ωB97M-V/C-PCM//B3LYP-D4 run on aqueous cleavage of the Si-N bond of Si(OPO(OH)2)(OH)2-NHSiH3 (a cluster model of nitride in phosphoric acid) by water (helped by H3PO4), with 3 extra explicit water molecules and 1 M etchant, via an associative route (remark: this method missed its lab check; the change with temperature is unreliable; ωB97M-V's Si-N barriers are far below those from measured etch rates) finished: per-bond log10 TST rate (rate in s⁻¹) for 1 M etchant at T = 80 °C = 7.4, per-bond log10 TST rate (rate in s⁻¹) for 1 M etchant at T = 160 °C = 6.2
LAK on r2SCAN geometries run on a-InGaZnO (In:Ga:Zn = 1:2:1), O atom (bonded to 2 In and 2 Zn at 2.06 to 2.14 Å), no defects, quench #3 (remark: such values missed their lab check; a learned potential made the glass) finished: ¹⁷O QCC (C_Q) = 1.71 MHz
HSE run on α-quartz GeO2 (P3121, trigonal), As_{O} (remark: not checked against measurements) finished: q_max (stable charge states) = 5 e, minimum stable charge q_min = -1 e
HSE run on zinc-blende BP (F-43m, cubic), H_{i} (remark: not checked against measurements) finished: zero-phonon transition energy for hole capture by the q = 0 defect = 0.96 eV, reorganisation energy λ for hole capture by a centre of charge 0 = 0.27 eV, mean phonon energy Eph for capture of a hole by the 0 charge state = 129 meV, classical activation energy for non-radiative capture of a hole by the defect with charge 0 = 0.45 eV, photoluminescence peak energy for radiative recombination of a valence-band hole with the defect in charge state 0 = 0.70 eV, emission linewidth at room temperature for hole capture by the 0 charge state = 0.44 eV
GGA-PBEsol run on rutile-structured TiO2 with 2 aluminum substituted for titanium and 1 missing oxygen atom per 16 formula units, most stable of the arrangements considered, (101) epilayer, -1% equibiaxial strain, symmetry P1, directions of the ideal rutile lattice, one domain at 0 K, strain held constant (remark: the same calculation in r2SCAN+rVV10 missed its lab check; the rutile cell can't hold a distortion that may lower it; for one orientation of the dopants; seems to include a switch that may be irreversible; the cell is polar, so this may be a frozen ferroelectric's response; r2SCAN+rVV10 missed a lab check of how strain shifts anatase's soft mode; undoped rutile TiO2 comes out much too soft) finished: electric-field-induced polarisation at 1 MV/cm along the softer of the two film-normal directions = 22.91 μC/cm², dielectric energy storage density under 1 MV/cm perpendicular to the film for the softer field sign = 5.15 J/cm³
HSE06 on r2SCAN geometries run on a-InGaZnO (In:Ga:Zn = 1:1:4), O atom (bonded to 2 Ga and 2 Zn; 3.17 Å from the defect) at an O vacancy (charge 0; the missing O was bonded to 1 In, 1 Ga and 2 Zn; nearest metals Ga at 1.6 Å, Zn at 1.7 Å, In at 2.4 Å, Zn at 2.6 Å and Zn at 3.3 Å) (remark: such values missed their lab check; a learned potential made the glass) finished: ¹⁷O QCC (C_Q) = 2.78 MHz
r2SCAN-D4//ωB97X-D3(BJ) run on gas-phase ion-pair formation e⁻ + WCp(CO)2 → W(CO)2⁺ + Cp⁻ + e⁻ (remark: not checked against measurements; a ground state's spin is unsure) finished: minimum energy thermochemically required for the reaction at 0 K = 10.45 eV
scalar-relativistic CCSD(T) run on free pair of neutral rubidium and niobium atoms, head-on impact, CM-frame energies, lowest electronic state obtained (remark: not checked against measurements; less sure, as one determinant describes the pair poorly) finished: closest-approach distance at 1 eV = 2.281 Å, closest-approach distance at 3 eV = 2.035 Å
scalar-relativistic r2SCAN run on free pair of neutral calcium and yttrium atoms, lowest electronic state found, relative to the separated-atom limit (remark: not checked against measurements) finished: interatomic potential at 0.6 Å = 812.4 eV, interatomic potential at 0.7 Å = 505.6 eV, interatomic potential at 0.8 Å = 322.3 eV, interatomic potential at 0.9 Å = 206.7 eV, interatomic potential at 1 Å = 135.6 eV, interatomic potential at 1.1 Å = 91.22 eV
r2SCAN+rVV10 run on Ge(100)(2×1)-Cl, one Cl atop each dimer atom, etch step (*Ge)2GeCl2 → the surface without it + GeCl2(g) (GeCl2 leaving; once the site has reacted with 1 HCl), periodic surface cell, 1.28 nm² in area (remark: includes the strain of a crowded layer) finished: zero-point correction to the activation barrier = -0.06 eV, ΔZPE of reaction with the products at infinite separation = -0.07 eV
r²SCAN run on amorphous In-Ga oxide (In:Ga = 1:2), Ga atom (neighbours O at 1.91, 1.92, 1.94, 1.95 and 1.99 Å; nearest metal Ga at 2.92 Å; 2.41 Å from the defect) at interstitial H (charge +1; as a hydroxyl; nearest metals Ga at 2.4 Å, Ga at 2.4 Å, Ga at 2.7 Å, Ga at 2.8 Å and Ga at 3.0 Å) (remark: not checked against measurements; a learned potential made the glass; includes a lasting rearrangement of the glass; without the cell's charged background, about 0.2 eV higher per unit of positive charge; with the core hole its sign may differ) finished: initial-state Ga 1s core-level binding energy shift relative to the Ga average in the defect-free film = -0.19 eV, Ga 1s BE shift (initial state only, same atom, defective minus pristine) = -0.32 eV
r²SCAN run on nonpolar Pbcn phase of HfO2 with 3.12% of the cations replaced by Al, 3.12% by Gd and 1.56% of the O atoms removed for charge neutrality, 0 GPa, Hf30AlGdO63 quasirandom supercell, single configuration (remark: not checked against measurements) finished: E − E_Pca2_1 = 22.9 meV per formula unit